Calculated properties

At the r2SCAN ΔSCF on r2SCAN+rVV10 geometries level, a C atom (bonded to 2 H and C, and to O of the surface) of intact adsorbed C2H4 on am-InGaZnO4 with a surface OH concentration of 6.9 per nm² (θ = 0.86 nm⁻²) (remark: its lab check passed, but had no case like this; one small patch, and a learned potential made the glass; the surface is metastable, as it has a lower form; a bond of the surface opens) shows a C 1s BE (vs. E_vac of the adsorbate-free surface, one-point calibration to experiment) of 291.07 eV.
At the r²SCAN level, an O atom (bonded to 1 In and 2 Ga; 2.66 Å from the defect) at interstitial H (charge -1; as a hydroxyl; nearest metals Ga at 2.4 Å, In at 2.6 Å, Ga at 2.9 Å, Ga at 3.0 Å and Ga at 3.1 Å) in amorphous In-Ga-O with In:Ga = 1:1 (remark: not checked against measurements; a learned potential made the glass; metals trap two of the electrons, and in HSE06 such forms are almost never as stable as charge +1; includes a lasting rearrangement of the glass; without the cell's charged background, about 0.2 eV higher per unit of positive charge; with the core hole its sign may differ) shows an initial-state ΔBE(O 1s) vs. the O mean in the defect-free film of -0.40 eV and an initial-state ΔBE(O 1s) vs. the same atom without the defect of -0.20 eV.
At the HSE06-D3//r2SCAN+rVV10 level, Ta(NtBu)(NEt2)3 adsorbed on bare Si(100), with buckled dimers (p(2×2)) (coverage 0.42 per nm², reacted: split into TaC12H29N3 (on Si) and C4H10N (on Si), 1 Ta-N bond opened) (remark: the same calculation in r2SCAN+rVV10 missed its lab check; other products may be lower) shows a ΔE_ads, reactive, from the gas phase (exothermic < 0) of -4.14 eV.
At the r²SCAN level, the (310) facet of Ir [Fm-3m] (15.8 Å slab, with a stepped cut in a cell of 7.19 × 7.19 Å at 115°, for the Ir atom 0.51 Å below the outermost atom) shows a partial charge from Bader analysis of -0.05 e and a nearest-neighbor Ir-Ir distance of 2.622 angstrom.
At the harmonic transition-state theory on rev-vdW-DF2 level, the reaction SiH2N(C(CH3)(NCH3))(CH3)* → Me-amd* + SiH2* on Ru(10-15) (Me-amd: N,N'-dimethylacetamidinate) (remark: this method missed its lab check on barriers; further bonds break past the saddle) shows a log10 of the forward rate coefficient in s⁻¹ at 200 °C of 11.4, a log10 of the forward rate coefficient in s⁻¹ at 300 °C of 11.8, a log10 of the forward rate coefficient in s⁻¹ at 400 °C of 12.1 and a log10(k_rev/s⁻¹) at 300 °C, per site at unit coverages of 7.8.
At the RPBE ΔSCF on r2SCAN+rVV10 geometries level, a surface Si atom (bonded to 3 Co and Si, and to C of the adsorbate; level with the adsorbate-free surface's top heavy atom; one of 2 alike) beside intact adsorbed C2H2 on clean CoSi2(111) surface with Si–Co–Si trilayer termination (θ = 0.91 nm⁻²) (remark: its lab check passed, but had no case like this) shows a Si 2p3/2 BE (vs. E_F, one-point calibration to experiment) of 99.11 eV and a Si 2p3/2 chemical shift referenced to the substrate's own Si 2p3/2 line of -0.39 eV.
At the r²SCAN level, a S-for-O substitution (S_O) in alpha-Al2O3 [R-3c] shows an unpaired-spin count for q = +4 of 0.0, an unpaired-spin count for q = +2 of 0.0, an unpaired-spin count for q = +1 of 1, an unpaired-spin count for q = 0 of 0.0 and a local magnetic moment on the S atom in charge state +1, within its PAW sphere of 0.44 Bohr magnetons.
At the RPBE//r2SCAN+rVV10 level, the reaction SnCl4(g) + H* → SnCl3* + HCl(g) (exchange with a surface group; the two bonds swap partners) at a surface Ge atom on (110) face of germanium capped with hydrogen atoms (cell cross-section 1.36 nm² parallel to the surface) (remark: not checked against measurements) shows an energy barrier measured from the adsorbed state of 1.86 eV, an E_TS − E(separated reactants) of 2.06 eV, a barrier for the back reaction of the adsorbed products of 1.93 eV and an overall reaction barrier, maximum energy rise from any state to a subsequent state, including product desorption of 2.06 eV.
According to r2SCAN with semicore states, a Ga atom (bonded to 4 O at 1.84 to 1.89 Å) in amorphous In-Ga-O with In:Ga = 1:2 (sample 1, generated by quenching, no defect introduced) (remark: such values missed their lab check; a learned potential made the glass) has a NQCC C_Q for Ga-71 of -20.7 MHz.
According to optB88-vdW//rev-vdW-DF2, CH2OH adsorbate on RuAl(100), Al-terminated (remark: the same calculation in rev-vdW-DF2 missed its lab check) has a ΔE_f (vs. CH4(g), H2O(g), H2(g)) of 0.42 eV.
According to ωB97M-V//ωB97X-D3(BJ), the reactant complex of the gas-phase oxidative addition Ru(CH2CHCHCH2)(CO)2 + SiH2Cl2 → RuH(CH2CHCHCH2)(SiHCl2)(CO)2 (singlet) (remark: not checked against measurements) has a ΔH(298 K) relative to separated reactants of -55.2 kJ mol⁻¹.
According to r2SCAN+rVV10, an isolated slab with 8 metal-atom layers built from bulk P21/c Hf0.5Zr0.5O2 in the (110) orientation (interleaved Hf and Zr planes, top and bottom surfaces each with 3 H2O adsorbed per 38 Å² cell) (remark: not checked against measurements; sensitive to the arrangement of H) has an interlayer spacing between cation layers 7 and 8 (numbered from the surface with the higher vacuum level) of 1.564 angstrom.
According to ωB97M-V//ωB97X-D3(BJ), the gas-phase reaction Hf(CH3)2Cp2 + SiH(OSiH3)3 → Hf(Si(OSiH3)3)(CH3)Cp2 + CH4 (second reactant: a molecular model of a hydride; surface modeled: silica) (remark: not checked against measurements) has a H(products) − H(reactants) at 298 K of -33.9 kJ mol⁻¹, a free enthalpy of reaction Δ_rG at 100 °C and 1 bar of -15.8 kJ mol⁻¹, a free enthalpy of reaction Δ_rG at 200 °C and 1 bar of -10.0 kJ mol⁻¹, a free enthalpy of reaction Δ_rG at 300 °C and 1 bar of -4.0 kJ mol⁻¹ and a free enthalpy of reaction Δ_rG at 400 °C and 1 bar of 2.2 kJ mol⁻¹.
According to HSE, AlB2-type TaB2 [P6/mmm] (DFT-r2SCAN optimised crystal structure) has a resistivity–mean free path product for transport along a, constant-λ approximation of 5.83 ×10⁻¹⁶ Ω m², a ρ₀λ product along c (constant mean free path approximation) of 5.60 ×10⁻¹⁶ Ω m² and a ρ·λ (constant-MFP model, with ρ taken as 3/Tr σ) of 5.75 ×10⁻¹⁶ Ω m².
At the r2SCAN+rVV10//rev-vdW-DF2 level, cyclo[CH2CHCHCHCHCH]* → C6H6* + H* on Mo(321) (remark: the same calculation in rev-vdW-DF2 missed its lab check) shows an activation energy (E_a) relative to the adsorbed reactant state of 0.22 eV.
According to r2SCAN-D4//ωB97X-D3(BJ), gaseous Sb(OEt) (name: ethoxoantimony) (remark: the singlet is spin-contaminated, so the true gap is probably about twice this) has a triplet-to-singlet electronic energy change of 0.25 eV.